Formula	Symmetry	Theory	Result
MnAsO4·H2O	#15	r²SCAN+U shifted to the HSE06 gap	refractive index at long wavelengths 1.80; electronic permittivity 3.24; refractive index at 589 nm 1.84; birefringence at long wavelengths 0.170; birefringence at 589 nm 0.188; Abbe number 28
CdO7P2Sr	#14	r²SCAN shifted to the HSE06 gap	refractive index at long wavelengths 1.64; electronic permittivity 2.68; refractive index at 589 nm 1.65; birefringence at long wavelengths 0.012; birefringence at 589 nm 0.012; Abbe number 71
O4WY	#5	r²SCAN+U shifted to the HSE06 gap	refractive index at long wavelengths 2.39; electronic permittivity 5.69; refractive index at 589 nm 2.24; birefringence at long wavelengths 0.181; birefringence at 589 nm 0.146; onset of direct absorption at 1 per μm 0.91 eV
C8H6MoO3	#14	r²SCAN+rVV10 shifted to the HSE06 gap	refractive index at long wavelengths 1.91; electronic permittivity 3.65; refractive index at 589 nm 1.97; birefringence at long wavelengths 0.096; birefringence at 589 nm 0.117; Abbe number 20